DFT results

Re2S3Se (P3m1) / rev-vdW-DF2 / atomic volume 18.0 Å3/atom